Formula; Space group; Case; Method; Remark; Result
carbon (C); Fd-3m, no. 227; uniaxial strain ⊥ (100), zero transverse strain; DFT (PBEsol); -; "tensile Cauchy stress σ at a strain of 18% 150.6 GPa; tensile Cauchy stress σ at a strain of 21% 168.2 GPa; tensile Cauchy stress σ at a strain of 24% 183.8 GPa; tensile Cauchy stress σ at a strain of 27% 197.6 GPa; tensile Cauchy stress σ at a strain of 30% 209.6 GPa"
tantalum nitride (TaN); P-6m2, no. 187; WC-type, [2-1-10] tension under a constant hydrostatic pressure of 8 GPa, other stress components relaxed, stress and strain relative to the hydrostatic state; r2SCAN meta-GGA; -; tensile Cauchy stress σ at a strain of 27.5% 67.4 GPa
hafnia (HfO2); P21/c, no. 14; baddeleyite-type, a < b < c setting, β = 100°, fully relaxed uniaxial tension in the [100] direction; r2SCAN meta-GGA; -; "tensile Cauchy stress σ at a strain of 11.2% 27.7 GPa; tensile Cauchy stress σ at a strain of 11.6% 27.7 GPa"
cobalt disilicide (CoSi2); Fm-3m, no. 225; CaF2 prototype, tensile axis ∥ [110], all other σ_ij = 0; r2SCAN meta-GGA; -; "tensile Cauchy stress σ at a strain of 1% 2.23 GPa; tensile Cauchy stress σ at a strain of 2.5% 5.88 GPa; tensile Cauchy stress σ at a strain of 5% 12.1 GPa; tensile Cauchy stress σ at a strain of 7.5% 17.9 GPa; tensile Cauchy stress σ at a strain of 10% 23.0 GPa; tensile Cauchy stress σ at a strain of 12.5% 27.0 GPa"
GaN; P63mc; wurtzite structure, in tension along [2-1-10], other stresses relaxed; r2SCAN meta-GGA; -; tensile Cauchy stress σ at a strain of 27.5% 38.6 GPa
molybdenum (Mo); Im-3m, no. 229; uniaxial strain ⊥ (110), zero transverse strain; r2SCAN meta-GGA; -; tensile Cauchy stress σ at a strain of 18% 41.8 GPa
nickel monoaluminide (NiAl); Pm-3m, no. 221; pulled along [100] under a steady isostatic pressure of 8 GPa, otherwise free to deform, stress and strain zeroed after pressurization; RPBE; past the first instability in r2SCAN; tensile Cauchy stress σ at a strain of 70% 42.9 GPa
aluminum nitride (AlN); P63mc, no. 186; ordered substitutional alloy with Y occupying 1/4 of the Al sites, B4 parent lattice, cell formula Al3YN4, cell symmetry P3m1, total charge 0, complete (0001) planes of Y, [0001] tensile test under uniaxial stress conditions; DFT (PBEsol); -; "tensile Cauchy stress σ at a strain of 1% 2.45 GPa; tensile Cauchy stress σ at a strain of 2.5% 6.36 GPa; tensile Cauchy stress σ at a strain of 5% 13.1 GPa; tensile Cauchy stress σ at a strain of 7.5% 19.5 GPa; tensile Cauchy stress σ at a strain of 10% 25.1 GPa; tensile Cauchy stress σ at a strain of 12.5% 29.1 GPa"
Ru-Al compound Ru2Al3; I4/mmm, no. 139; Os2Al3-type, uniaxial tension along [100], other stress components relaxed; RPBE; -; "tensile Cauchy stress σ at a strain of 1% 2.31 GPa; tensile Cauchy stress σ at a strain of 2.5% 5.55 GPa; tensile Cauchy stress σ at a strain of 5% 10.4 GPa; tensile Cauchy stress σ at a strain of 7.5% 14.5 GPa; tensile Cauchy stress σ at a strain of 10% 17.8 GPa; tensile Cauchy stress σ at a strain of 11.2% 18.7 GPa"
Si; Fd-3m; ordered alloy with Ge on 1 of 32 Si sites, neutral Si31Ge cell of symmetry I-43m, in tension along [111], other stresses relaxed; RPBE; -; "tensile Cauchy stress σ at a strain of 1% 1.70 GPa; tensile Cauchy stress σ at a strain of 2.5% 4.15 GPa; tensile Cauchy stress σ at a strain of 5% 7.96 GPa; tensile Cauchy stress σ at a strain of 7.5% 11.3 GPa; tensile Cauchy stress σ at a strain of 10% 14.1 GPa; tensile Cauchy stress σ at a strain of 12.5% 16.3 GPa"
iridium (Ir); Fm-3m, no. 225; stretched along [210], otherwise unconstrained; RPBE; past the first instability in r2SCAN; "tensile Cauchy stress σ at a strain of 8.8% 28.4 GPa; tensile Cauchy stress σ at a strain of 10% 29.1 GPa; tensile Cauchy stress σ at a strain of 11.2% 28.6 GPa; tensile Cauchy stress σ at a strain of 12.5% 27.0 GPa"
GaP; F-43m; in tension along [100], other stresses relaxed; RPBE; -; "tensile Cauchy stress σ at a strain of 1% 0.91 GPa; tensile Cauchy stress σ at a strain of 2.5% 2.34 GPa; tensile Cauchy stress σ at a strain of 5% 4.81 GPa; tensile Cauchy stress σ at a strain of 7.5% 7.29 GPa; tensile Cauchy stress σ at a strain of 10% 9.75 GPa; tensile Cauchy stress σ at a strain of 12.5% 12.1 GPa"
molybdenum disilicide (MoSi2); I4/mmm, no. 139; C11b structure, uniaxial strain perpendicular to (100), in-plane lattice parameters fixed; r2SCAN meta-GGA; past the first instability in r2SCAN; "tensile Cauchy stress σ at a strain of 18% 44.2 GPa; tensile Cauchy stress σ at a strain of 21% 45.5 GPa; tensile Cauchy stress σ at a strain of 24% 44.5 GPa"
Ge; Fd-3m; under a constant hydrostatic pressure of 8 GPa, in tension along [100], other stresses relaxed, stress and strain counted from the hydrostatic state; RPBE; -; "tensile Cauchy stress σ at a strain of 1% 1.00 GPa; tensile Cauchy stress σ at a strain of 2.5% 2.51 GPa; tensile Cauchy stress σ at a strain of 5% 5.11 GPa; tensile Cauchy stress σ at a strain of 7.5% 7.59 GPa; tensile Cauchy stress σ at a strain of 10% 10.1 GPa; tensile Cauchy stress σ at a strain of 12.5% 12.3 GPa"
scandium trialuminide (Al3Sc); Pm-3m, no. 221; L12-ordered, fully relaxed [100] tensile test; r2SCAN meta-GGA; past the first instability in r2SCAN; "tensile Cauchy stress σ at a strain of 30% 19.4 GPa; tensile Cauchy stress σ at a strain of 32.5% 19.2 GPa; tensile Cauchy stress σ at a strain of 35% 18.8 GPa"
gallium arsenide (GaAs); F-43m, no. 216; ordered substitutional alloy with P occupying 1/4 of the As sites, charge-neutral Ga4As3P cell with P-43m symmetry, under [111] uniaxial tensile stress, remaining stresses zero; RPBE; -; "tensile Cauchy stress σ at a strain of 1% 1.18 GPa; tensile Cauchy stress σ at a strain of 2.5% 2.88 GPa; tensile Cauchy stress σ at a strain of 5% 5.40 GPa; tensile Cauchy stress σ at a strain of 7.5% 7.51 GPa; tensile Cauchy stress σ at a strain of 10% 9.09 GPa; tensile Cauchy stress σ at a strain of 12.5% 10.0 GPa"